DFT results

compound; symmetry; case; method; remark; result
Co12 Mo1 Nb1 Ta2; C2; neutral cobalt vacancy (site 3 of 6), relative to the pure elements, supercell of 32 atoms; DFT-LDA; doubtful: it includes the strain energy of another functional's geometry; E_form 2.54 eV
beta-cristobalite-type GeO2; I-42d; (110) surface, 5.4 Å film; r2SCAN meta-GGA; -; surface energy γ 1.61 J m-2
H6 Ru1 Sr2; Fm-3m; (110) surface plane, 10.6 Å thin film; r2SCAN meta-GGA; -; surface energy γ 0.79 J m-2
Bi1 In1 Te2; R3m; (11-20) surface plane, 6.6 Å thin film; r2SCAN meta-GGA; -; surface energy γ 0.31 J m-2
Zr2TiSi2; P4/mbm; Sc substituting for Ti, 1 in 6; DFT-LDA; -; density of states N(E) averaged over approximately EF ± 0.4 eV 0.858 states/eV per atom
MgCrO4; C2/m; -; HSE03; -; "calculated maximum bandgap in the neighbourhood of the Fermi energy 3.669 eV; calculated gap between the highest occupied and lowest unoccupied levels 3.669 eV"
Ir3 La1 Pt2; P6/mmm; substitutional cobalt impurity at the platinum site, substitution level 1/12; PET-OMat-S (machine-learned potential); -; substitution energy E_sub 0.95 eV
Ag3 Au1 Zn8 Zr4; Imm2; -; r²SCAN+rVV10+SOC; -; calculated Eg 0.00 eV
Ir5 Ta1 W4; P4/mmm; (110) surface plane, 5.9 Å thin film; PET-OMat-S (machine-learned potential); -; surface energy γ 3.20 J m-2
Ag1 Cu1 Mg4; I422; (100) surface plane, 6.5 Å thin film; HISS; -; calculated Eg 0.00 eV
Ag2 Rh1 Zr1; I4/mmm; (100) surface plane, 7.6 Å thin film; DFT (PBEsol); -; density of states N(E) averaged over approximately EF ± 0.2 eV 0.527 states/eV per atom
ScNb2Si2; P4/mbm; (100) surface, 17.1 Å film; r²SCAN+D3(BJ)-ATM; -; surface energy γ 2.94 J m-2
Co2 Rb1 Se2; I4/mmm; (101) surface plane, 7.4 Å thin film; r2SCAN meta-GGA; doubtful; E_vac − EF 3.50 eV
Nb1 Si6 Ti2; C222; (001) surface plane, 13.1 Å thin film; DFT-LDA; -; E_vac − EF 4.06 eV
Mo1 Nb2 P5 Ta2; P-6m2; neutral native molybdenum interstitial, 30 atoms per supercell; optB88-vdW; -; density of states N(E) averaged over approximately EF ± 0.4 eV 0.428 states/eV per atom
Cu3 Nb1 Se1 Te3; R3m; substitutional bromine impurity at the selenium site, substitution level 1/4; r2SCAN meta-GGA; -; "lattice parameter a 8.295 Å; lattice parameter c 10.34 Å; doped-site bond distance d_avg, averaged over the 4 nearest neighbours 2.666 Å; volume change per atom 0.434 %"